Calculated properties

metathesis reaction WHF5 + AlH3 → WH2F4 + AlH2F in the gas phase by transition-state theory with Eckart tunneling on CCSD(T)//ωB97X-D3(BJ) (remark: not checked against measurements; in ωB97M-V at 300 °C it's limited by collisions, so only an upper bound; one step's saddle wasn't found in DFT; overstated, as the saddle lies below the reactants; the pair may be trapped as a complex; its basis overbinds saddles with such heavy atoms, so the barrier is probably too low) => log10 of the bimolecular rate constant in cm³/(molecule·s) at 100 °C (high-pressure limit) -9.4, log10 of the bimolecular rate constant in cm³/(molecule·s) at 200 °C (high-pressure limit) -9.3, log10 of the bimolecular rate constant in cm³/(molecule·s) at 300 °C (high-pressure limit) -9.3, log10 of the bimolecular rate constant in cm³/(molecule·s) at 400 °C (high-pressure limit) -9.2
Ti_Al defect at the Σ9 (221)[1-10] symmetric tilt GB in CsCl-type NiAl, 1.35 solute atoms/nm² by DFT (r2SCAN) (remark: a lower structure may exist) => d_min(Ti-Ni) 2.45 Å, d_min(Ti-Al) 2.69 Å, net atomic charge of the Ti solute from Bader analysis 1.36 e, expansion normal to the boundary relative to the clean boundary 0.00 Å